Hf3S4Se2, 2D sheet; DFT (r2SCAN); electron affinity χ: 4.95 eV
KCaSbI6 (P312), (11-20) surface, 3.9 Å film; DFT (PBEsol); electron affinity χ: 4.23 eV
AlB2N3, O_N defect in a sheet, with 8.33% oxygen; r²SCAN+D3(BJ)-ATM; electron affinity χ: 2.01 eV
MgZn2S3 (I-4m2), (100) surface, 7.7 Å film; AM05; electron affinity χ: 3.17 eV